Computed values

r2SCAN gives interstitial I in TiSi2 (space group Cmcm) (I takes a site of Si and pushes that atom out, under 1 bar each of HI and H2, if no compound forms) (remark: not checked against measurements; the lowest interstitial has a host atom off its site, which may take a high barrier to reach; the small cell strains the interstitial, raising its energy) a log10 of the iodine solubility (atoms per host atom) at 100 °C of -125.1, a log10 of the iodine solubility (atoms per host atom) at 400 °C of -71.8 and a log10 of the iodine solubility (atoms per host atom) at 800 °C of -47.0.
PBEsol on rescaled r2SCAN geometries predicts that interstitial I in IrO2 (space group P42/mnm) (under 1 bar of I2, if no compound forms) (remark: not checked against measurements; the small cell strains the interstitial, raising its energy) has a log10 of the iodine solubility (atoms per host atom) at 100 °C of -117.0, a log10 of the iodine solubility (atoms per host atom) at 400 °C of -67.2 and a log10 of the iodine solubility (atoms per host atom) at 800 °C of -44.0.
RPBE on rescaled r2SCAN geometries gives interstitial I in OsAl (space group Pm-3m) (I takes a site of Al and pushes that atom out, under 1 bar each of HI and H2, if no compound forms) (remark: not checked against measurements; the lowest interstitial has a host atom off its site, which may take a high barrier to reach; the small cell strains the interstitial, raising its energy) a log10 of the iodine solubility (atoms per host atom) at 100 °C of -143.6, a log10 of the iodine solubility (atoms per host atom) at 400 °C of -81.8 and a log10 of the iodine solubility (atoms per host atom) at 800 °C of -53.1.
r2SCAN gives an interstitial I atom in TiAlN2 (space group I41/amd) (I takes a site of N and pushes that atom out, under 1 bar each of HI and H2, if no compound forms) (remark: not checked against measurements; the small cell strains the interstitial, raising its energy) a log10 of the iodine solubility (atoms per host atom) at 100 °C of -204.3, a log10 of the iodine solubility (atoms per host atom) at 400 °C of -115.8 and a log10 of the iodine solubility (atoms per host atom) at 800 °C of -74.6.
r2SCAN predicts that interstitial I in TaN (space group P-62m) (I takes a site of N and pushes that atom out, under 1 bar of I2, if no compound forms) (remark: not checked against measurements; the small cell strains the interstitial, raising its energy) has a log10 of the iodine solubility (atoms per host atom) at 100 °C of -179.2, a log10 of the iodine solubility (atoms per host atom) at 400 °C of -101.6 and a log10 of the iodine solubility (atoms per host atom) at 800 °C of -65.6.